First-principles data

1. amorphous phase of In-Ga-Zn-O with 1:4:1 cation stoichiometry, Ga atom (bonded to 5 O; 3.86 Å from the defect) at interstitial H (charge +1; as a hydroxyl; nearest metals Zn at 2.4 Å, Ga at 2.6 Å, In at 2.7 Å, Ga at 2.9 Å and Ga at 3.3 Å): r2SCAN (remark: such values missed their lab check; a learned potential made the glass) quadrupole coupling C_Q of ⁷¹Ga -25.9 MHz, field-gradient asymmetry η 0.80
2. amorphous indium-gallium oxide (1:5 In:Ga), Ga atom (bonded to 4 O; 2.69 Å from the defect) at an O vacancy with two H 4.2 and 7.2 Å away (charge +2; as one H on metal and a hydroxyl; the missing O was bonded to 3 Ga; the metals nearest to the vacant site are Ga at 1.9 Å, Ga at 2.2 Å, Ga at 2.3 Å, Ga at 3.0 Å and Ga at 3.0 Å): HSE06 on r2SCAN geometries (remark: such values missed their lab check; a learned potential made the glass) quadrupole coupling C_Q of ⁷¹Ga 11.3 MHz
3. amorphous gallium-zinc oxide (5:1 Ga:Zn), Ga atom (bonded to 4 O; 2.81 Å from the defect) at interstitial H (charge +1; as a hydroxyl; nearest metals Ga at 2.5 Å, Ga at 2.5 Å, Ga at 2.8 Å, Zn at 3.1 Å and Zn at 3.3 Å): r2SCAN (remark: such values missed their lab check; a learned potential made the glass) quadrupole coupling C_Q of ⁷¹Ga -7.4 MHz, field-gradient asymmetry η 0.50
4. amorphous phase of In-Ga-Zn-O with 10:1:1 cation stoichiometry, Ga atom (bonded to 4 O at 1.83 to 1.87 Å), sample 7, generated by quenching, no defect introduced: r2SCAN (remark: such values missed their lab check; a learned potential made the glass) quadrupole coupling C_Q of ⁷¹Ga -10.7 MHz, field-gradient asymmetry η 0.47
5. amorphous In-Ga-Zn oxide (In:Ga:Zn = 1:2:1), Ga atom (with a share of the trapped electrons; neighbours O at 1.87, 1.88 and 1.88 Å; nearest metal Ga at 2.40 Å; 2.48 Å from the defect) at an O vacancy holding one H (charge -1; as H on metal; the missing O was bonded to 1 In and 2 Ga; nearest metals Ga at 1.7 Å, Ga at 2.1 Å, Ga at 2.5 Å, In at 3.2 Å and In at 3.4 Å): LAK on r2SCAN geometries (remark: such values missed their lab check; a learned potential made the glass; metals trap two of the electrons, and in HSE06 such forms are almost never as stable as charge +1; includes a lasting rearrangement of the glass) quadrupole coupling C_Q of ⁷¹Ga -15.5 MHz, field-gradient asymmetry η 0.68
6. amorphous phase of In-Ga-Zn-O with 3:1:1 cation stoichiometry, Ga atom (bonded to 6 O; to 5 O without the defect; 2.40 Å from the defect) at interstitial H (charge +1; as a hydroxyl; nearest metals Ga at 2.4 Å, Zn at 2.4 Å, Zn at 2.7 Å, In at 3.0 Å and In at 3.2 Å): HSE06 on r2SCAN geometries (remark: such values missed their lab check; a learned potential made the glass) quadrupole coupling C_Q of ⁷¹Ga -7.6 MHz
7. amorphous Ga2O3, Ga atom (bonded to 4 O; 3.64 Å from the defect) at an O vacancy (charge 0; the missing O was bonded to 3 Ga; nearest metals Ga at 1.6 Å, Ga at 1.6 Å, Ga at 2.7 Å, Ga at 3.1 Å and Ga at 3.6 Å): HSE06 on r2SCAN geometries (remark: such values missed their lab check; a learned potential made the glass) quadrupole coupling C_Q of ⁷¹Ga 27.3 MHz
8. amorphous Ga-Zn oxide (Ga:Zn = 1:2), Ga atom (bonded to 4 O; 3.99 Å from the defect) at an O vacancy (charge +2; the missing O was bonded to 4 Zn; nearest metals Zn at 2.2 Å, Zn at 2.6 Å, Zn at 2.8 Å, Ga at 3.1 Å and Zn at 3.3 Å): r2SCAN (remark: such values missed their lab check; a learned potential made the glass; includes a lasting rearrangement of the glass) quadrupole coupling C_Q of ⁷¹Ga 11.8 MHz, field-gradient asymmetry η 0.68
9. amorphous phase of In-Ga-Zn-O with 3:2:1 cation stoichiometry, Ga atom (bonded to 5 O; 3.69 Å from the defect) at interstitial H (charge -1; as a hydroxyl; nearest metals Ga at 2.4 Å, Ga at 2.5 Å, Zn at 2.5 Å, In at 2.7 Å and In at 2.7 Å): HSE06 on r2SCAN geometries (remark: such values missed their lab check; a learned potential made the glass; it may ionize in a larger cell; metals trap two of the electrons, and in HSE06 such forms are almost never as stable as charge +1) quadrupole coupling C_Q of ⁷¹Ga -5.4 MHz
10. amorphous indium-gallium oxide (1:1 In:Ga), Ga atom (bonded to 5 O; 3.86 Å from the defect) at interstitial H (charge -1; as H on metal; nearest metals In at 1.8 Å, In at 2.1 Å, Ga at 2.7 Å, In at 3.2 Å and Ga at 3.4 Å): r2SCAN (remark: such values missed their lab check; a learned potential made the glass; usually not the lowest form at this charge; includes a lasting rearrangement of the glass) quadrupole coupling C_Q of ⁷¹Ga 19.0 MHz, field-gradient asymmetry η 0.35
11. amorphous indium-gallium oxide (1:2 In:Ga), Ga atom (bonded to 4 O; 2.88 Å from the defect) at interstitial H (charge -1; as H on metal; nearest metals Ga at 1.6 Å, In at 1.9 Å, Ga at 2.9 Å, Ga at 3.3 Å and In at 3.6 Å): r2SCAN (remark: such values missed their lab check; a learned potential made the glass; usually not the lowest form at this charge) quadrupole coupling C_Q of ⁷¹Ga -17.1 MHz, field-gradient asymmetry η 0.31
12. amorphous InGaZnO4, Ga atom (bonded to 4 O; 3.92 Å from the defect) at an O vacancy with one H 4.0 Å away (charge -1; as H on metal; the missing O was bonded to 1 In, 1 Ga and 1 Zn; the metals nearest to the vacant site are Ga at 1.4 Å, In at 1.7 Å, Zn at 2.2 Å, Zn at 3.3 Å and In at 3.5 Å): r2SCAN (remark: such values missed their lab check; a learned potential made the glass; metals trap two of the electrons, and in HSE06 such forms are almost never as stable as charge +1) quadrupole coupling C_Q of ⁷¹Ga 21.8 MHz, field-gradient asymmetry η 0.16
13. amorphous Ga-Zn oxide (Ga:Zn = 2:1), Ga atom (bonded to 4 O at 1.83 to 1.89 Å), defect-free, quenched sample 8: HSE06 on r2SCAN geometries (remark: such values missed their lab check; a learned potential made the glass) quadrupole coupling C_Q of ⁷¹Ga 19.7 MHz
14. amorphous In-Ga-Zn oxide (In:Ga:Zn = 1:3:2), Ga atom (bonded to 5 O; to 4 O without the defect; 2.38 Å from the defect) at interstitial H (charge -1; as a hydroxyl; nearest metals Ga at 2.4 Å, Ga at 2.7 Å, Ga at 2.7 Å, In at 2.7 Å and In at 2.8 Å): LAK on r2SCAN geometries (remark: such values missed their lab check; a learned potential made the glass; metals trap two of the electrons, and in HSE06 such forms are almost never as stable as charge +1) quadrupole coupling C_Q of ⁷¹Ga -12.2 MHz
15. amorphous phase of In-Ga-Zn-O with 1:3:6 cation stoichiometry, Ga atom (bonded to 4 O; 3.93 Å from the defect) at an O vacancy holding one H (charge +1; as H on metal; the missing O was bonded to 1 Ga and 3 Zn; nearest metals Zn at 1.6 Å, Ga at 2.3 Å, Zn at 2.5 Å, Ga at 3.0 Å and Zn at 3.2 Å): HSE06 on r2SCAN geometries (remark: such values missed their lab check; a learned potential made the glass) quadrupole coupling C_Q of ⁷¹Ga 18.9 MHz
16. amorphous gallium-zinc oxide (1:5 Ga:Zn), Ga atom (bonded to 4 O; 3.93 Å from the defect) at an O vacancy holding one H (charge -1; as H on metal; the missing O was bonded to 4 Zn; nearest metals Zn at 1.9 Å, Zn at 2.0 Å, Zn at 2.1 Å, Zn at 2.2 Å and Zn at 3.4 Å): LAK on r2SCAN geometries (remark: such values missed their lab check; a learned potential made the glass; it may ionize in a larger cell; metals trap two of the electrons, and in HSE06 such forms are almost never as stable as charge +1) quadrupole coupling C_Q of ⁷¹Ga 12.7 MHz
17. amorphous indium-gallium oxide (2:1 In:Ga), Ga atom (bonded to 5 O; 3.93 Å from the defect) at an O vacancy (charge 0; the missing O was bonded to 4 In; nearest metals In at 1.8 Å, In at 2.1 Å, In at 2.3 Å, In at 2.7 Å and Ga at 3.7 Å): r2SCAN (remark: such values missed their lab check; a learned potential made the glass; the sign means little, as η is near 1) quadrupole coupling C_Q of ⁷¹Ga 12.2 MHz, field-gradient asymmetry η 0.96
18. amorphous gallium-zinc oxide (1:1 Ga:Zn), Ga atom (bonded to 4 O; 3.66 Å from the defect) at interstitial H (charge -1; as H on metal; nearest metals Zn at 1.6 Å, Zn at 1.6 Å, Ga at 2.7 Å, Ga at 3.0 Å and Ga at 3.4 Å): r2SCAN (remark: such values missed their lab check; a learned potential made the glass; usually not the lowest form at this charge; includes a lasting rearrangement of the glass) quadrupole coupling C_Q of ⁷¹Ga -17.5 MHz, field-gradient asymmetry η 0.82
19. amorphous phase of In-Ga-Zn-O with 1:1:2 cation stoichiometry, Ga atom (bonded to 4 O; 3.81 Å from the defect) at an O vacancy holding two H (charge +2; as one H on metal and a hydroxyl; the missing O was bonded to 1 Ga and 2 Zn; nearest metals Ga at 1.9 Å, Zn at 2.0 Å, Zn at 2.5 Å, Ga at 3.3 Å and Zn at 3.4 Å): r2SCAN (remark: such values missed their lab check; a learned potential made the glass) quadrupole coupling C_Q of ⁷¹Ga 10.0 MHz, field-gradient asymmetry η 0.15
20. amorphous indium-gallium oxide (3:1 In:Ga), Ga atom (bonded to 6 O; 2.93 Å from the defect) at interstitial H (charge -1; as H on metal; nearest metals In at 1.8 Å, In at 2.3 Å, Ga at 2.4 Å, Ga at 2.6 Å and Ga at 2.9 Å): LAK on r2SCAN geometries (remark: such values missed their lab check; a learned potential made the glass; it may ionize in a larger cell; usually not the lowest form at this charge; the sign means little, as η is near 1) quadrupole coupling C_Q of ⁷¹Ga -14.2 MHz
21. amorphous In-Ga-Zn oxide (In:Ga:Zn = 4:1:1), Ga atom (bonded to 4 O; 2.99 Å from the defect) at an O vacancy holding two H (charge +2; as one H on metal and a hydroxyl; the missing O was bonded to 4 In; nearest metals In at 2.1 Å, In at 2.3 Å, In at 2.5 Å, In at 2.6 Å and Ga at 3.3 Å): r2SCAN (remark: such values missed their lab check; a learned potential made the glass) quadrupole coupling C_Q of ⁷¹Ga 11.9 MHz, field-gradient asymmetry η 0.34
22. amorphous phase of In-Ga-Zn-O with 2:3:1 cation stoichiometry, Ga atom (bonded to 4 O; 3.42 Å from the defect) at an O vacancy (charge 0; the missing O was bonded to 2 Ga and 1 Zn; nearest metals Ga at 1.6 Å, Ga at 1.7 Å, Zn at 2.7 Å, Ga at 3.4 Å and Zn at 3.5 Å): LAK on r2SCAN geometries (remark: such values missed their lab check; a learned potential made the glass) quadrupole coupling C_Q of ⁷¹Ga 10.1 MHz